Simulation summary

Crystal, System, Theory, Remark, Average phonon-defect scattering rate at 2 THz due to force-constant changes only [ns⁻¹], Average phonon-defect scattering rate at 3 THz due to force-constant changes only [ns⁻¹], Average phonon-defect scattering rate at 4 THz due to force-constant changes only [ns⁻¹], Average phonon-defect scattering rate at 6 THz due to force-constant changes only [ns⁻¹], Average phonon-defect scattering rate at 8 THz due to force-constant changes only [ns⁻¹], Average phonon-defect scattering rate at 12 THz due to force-constant changes only [ns⁻¹]
zinc-blende CSi, "Hf_C center, charge state +2, off-site Hf (interstitial–vacancy-like), free-carrier scattering neglected, defect concentration 1×10²⁰ cm⁻³", PBEsol (partly with r2SCAN force constants) + T-matrix and Boltzmann transport, "the same calculation in r2SCAN missed its lab check on dopants that give free carriers; the defect's scattering is probably a little low; from a small supercell, whose images affect the defect strongly", 0.72, 4.7, 25, 220, 220, 220